DFT results

formula & space group & method & remark & result \\
\hline
trigonal BaCa2P2 & P-3m1 & LAK & - & average volume per atom 31.3 Å^3/atom \\
trigonal NiSn4 & P3_121 & r²SCAN & - & average volume per atom 22.9 Å^3/atom \\
monoclinic CaLa2HfO6 & P2_1/c & r²SCAN & - & total magnetic moment per atom 0.00 μ_B/atom \\
monoclinic CaZr4O9 & C2/m & r²SCAN & - & shear elastic modulus 58 GPa; Young modulus 156 GPa \\
Ca2SiSe4 & Pnma & HSEsol & - & formation energy per atom -1.51 eV atom⁻¹ \\
Er3Zn4Si4 & Fmm2 & r²SCAN & - & weighted surface energy of the Wulff shape 1.00 J/m²; fractional area of the dominant set of symmetry-equivalent faces on the Wulff polyhedron 45 %; flatness of the equilibrium crystal shape 2.05; degree of elongation of the equilibrium particle shape 1.04; Wulff shape sphericity Ψ 0.86; energy of formation for a particle 5 nanometres in size -0.358 eV atom⁻¹ \\
tetragonal CaYNi4Si4 & P4mm & r²SCAN & - & average volume per atom 14.8 Å^3/atom \\
orthorhombic lead aluminate & Ama2 & r²SCAN & - & shear elastic modulus 41 GPa; Young modulus 105 GPa \\
Rb2RuBr6 & Fm-3m & r2SCAN+rVV10 & - & formation energy per atom -1.17 eV atom⁻¹ \\
Ga3Al2O6(AsO4) & R-3 & r²SCAN & - & compression modulus 131 GPa \\
monoclinic Th2Ta2C3 & C2/m & GGA-PBEsol & - & calculated bandgap energy 0.00 eV \\
(21-32)-oriented hexagonal sodium peroxide surface & P-62m & GGA-PBEsol & may be polar & surface energy per unit area 0.66 J/m² \\